Calculations on tetragonal BaCaZn [No. 123] with DFT-r2SCAN yield a lattice parameter along the a axis of 3.928 angstrom, a unit-cell edge length c of 14.26 angstrom, a ρ of 3.663 g/cm^3, a mean nearest-neighbor separation of 3.340 angstrom and a shortest interatomic distance d_min of 3.270 angstrom.
With DFT-HSE06, we obtain for hexagonal MnCoGe(10-10) [No. 189] (10.5 Å film) a vacuum work function of 4.4 eV.
With SevenNet-0 (machine-learned potential), we obtain for rhombohedral TiTaZnC(11-20) [No. 160] (4.6 Å film) a surface energy per unit area of 2.1 J/m^2.
With LDA+SOC, we obtain for V_Sn× (next to 1 Se and 5 Te) in monoclinic Pb3Sn3SeTe5 [No. 10] (24-atom cell) a theoretical E_LUMO − E_HOMO of 0.000 eV.
With MS0, we obtain for As_P in a sheet of NaAlP2Se6 (12.5% As) a valence band maximum below the vacuum level of 6.5 eV.
Calculations on N_i× in tetragonal NbWGeSi3 [No. 99] (24-atom cell, from the pure elements) with SevenNet-0 (machine-learned potential) yield a formation enthalpy of 1.3 eV.
Calculations on MgPt6Bi [P4/mmm] with r2SCAN+D3(BJ) yield a DOS near E_F (about ±0.4 eV) of 0.492 states/eV per atom.
Calculations on Na_K in tetragonal perovskite potassium metaniobate (1 in 8) with DFT (LDA) yield a theoretical max. energy gap near E_F of 1.493 eV and a theoretical E_LUMO − E_HOMO of 1.493 eV.